DFT results

Calculations on orthorhombic dysprosium orthogallate(120) (Pnma) with DFT-r2SCAN yield a surface energy per unit area of 1.59 J/m².

With DFT-r2SCAN, we obtain for a neutral Al-site vacancy (VAl) in orthorhombic Al5As3Se3 (Pmm2) (remark: unsure) a total magnetic moment difference (cell with one vacancy minus perfect cell) of 0.00 Bohr magnetons.

Calculations on a Pb substitutional on Sb (PbSb) in CuAu-ordered In0.5Ga0.5Sb with the study of a defect (r2SCAN+rVV10, against HSE06's band edges) yield a formation energy of the defect with the Fermi level at mid-gap, under growth conditions that favour it of 0.78 eV.

Calculations on rhombohedral Ca4HIN2 (R-3m) with r2SCAN+rVV10 yield a net magnetization of 0.00 μ_B/atom.

With r2SCAN+rVV10, we obtain for monoclinic CuHg2InSe4 (Cm) a bulk modulus of 54 GPa.

Calculations on hexagonal DySnZn (P6_3/mmc) with DFT-r2SCAN yield a volume per atom of 22.9 Å3/atom.

With DFT-r2SCAN, we obtain for orthorhombic C5Y4 (Pmc2_1) a volume per atom of 16.1 Å3/atom.

Calculations on triclinic Cu2MoO4 (P-1) with DFT-r2SCAN yield an E_form of -1.33 eV atom⁻¹.

Calculations on orthorhombic CaPt (Cmcm) with DFT-r2SCAN yield a ρ of 8.58 g/cm³, an E_compound − E_competing phases of 33 meV per atom, a cohesive energy of 4.82 eV atom⁻¹ and a total DOS at the Fermi energy of 0.13 per eV per atom.

Calculations on cubic CMn3Zn (Pm-3m) with DFT-r2SCAN (remark: the magnetic order is undecided) yield an absolute spin polarisation at the Fermi level of 13 % and an energy of the lowest non-ferromagnetic order relative to the ferromagnetic state of 2 meV per magnetic atom.

Calculations on monoclinic CdGa2S2Se2 (C2) with DFT-r2SCAN yield a ρ of 4.60 g/cm³, an E_compound − E_competing phases of 3 meV per atom and a cohesive energy of 3.33 eV atom⁻¹.

Calculations on orthorhombic Mg7N6Si (Ibam) with DFT-r2SCAN yield a ρ of 2.96 g/cm³, an E_compound − E_competing phases of 83 meV per atom and a cohesive energy of 4.21 eV atom⁻¹.